Computed values

DFT-r2SCAN gives Sc3CuIn2Al3 (P-62m) a mass per unit volume of 4.888 g/cc, a mean nearest-neighbour (NN) spacing of 2.691 Å, a unit-cell edge length a of 6.967 Å, a c of 4.113 Å and an average nearest-neighbor distance at the 9-coordinate Cu site of 2.655 Å. r2SCAN+D3(BJ)-ATM predicts that Sc₂ZnGeN₄ (I4̄) has an electron band mass of 1.27 mₑ. DFT-PBEsol gives CsZnScF₆ (P312) a wavenumber of the lowest-lying optical phonon at the Brillouin zone centre (negative if imaginary) of 57.12 cm⁻¹, an orientationally averaged electronic relative permittivity εr,∞ of 2.157, a mean long-wavelength refractive index of 1.469 and a refractive index difference ne − no of -0.041. DFT-r2SCAN gives Mg₂PtSn (P4/mmm) a density of states within about 0.2 eV of the Fermi energy of 0.352 states/eV per atom, an unscreened plasma energy averaged over polarisation directions of 7.656 eV, an ωp (basal plane) of 8.092 eV, an intraband plasma energy for polarisation parallel to the c axis of 6.698 eV, a ρ0λ averaged over transport directions of 10.07 10⁻¹⁶ Ω m² and an in-plane ρλ product of 9.264 10⁻¹⁶ Ω m².